{"compound": "rhombohedral K4P2Zn", "space_group": "R-3m", "system": "+4.5% shear strain between [0001] and [1-100]", "method": "r2SCAN", "electron effective mass [m₀]": 0.30}
{"compound": "VO2", "system": "sheet, on the lattice of NbO2", "method": "LDA", "total magnetic moment per atom [μ_B/atom]": 0.00}
{"compound": "tetragonal Fe2IrPt", "space_group": "P4/mmm", "method": "PBE", "total magnetic moment per atom [μ_B/atom]": 0.00}
{"compound": "tetragonal HfSe4Zr", "space_group": "P-4m2", "method": "PBE0@PBE", "calculated Eg [eV]": 1.88}
{"compound": "tetragonal AlBi2Ga2N5", "space_group": "I-4m2", "system": "on the lattice of In2Ga2AlN5", "method": "PBEsol", "DOS at EF [states/eV per atom]": 0.233}
{"compound": "trigonal BiGaN2", "space_group": "P3m1", "system": "on the lattice of InGaN2", "method": "PBEsol", "N(E) within ~0.2 eV of EF [states/eV per atom]": 0.132}
{"compound": "monoclinic AlInSb2", "space_group": "Cm", "system": "-1.5% biaxial strain in the (010) plane", "method": "PET-MAD-S 1.6 (machine-learned potential)", "volume [Å³ per atom]": 31.5}
{"compound": "trigonal C3PbSi3Sn", "space_group": "P3m1", "system": "+1.5% uniaxial strain along [11-20]", "method": "rev-vdW-DF2", "remark": "doubtful: the cells may differ in a second way, such as a distortion that only some of them made, so their differences needn't come from the stated change", "N(E) within ~0.4 eV of EF [states/eV per atom]": 0.206, "energy difference ΔE with respect to the unstrained lattice [meV per atom]": 1.310}